DFT results

## dihafnium sulfide [P6$_{3}$/mmc]
DFT (r2SCAN) results
B$_{0}$: 140 GPa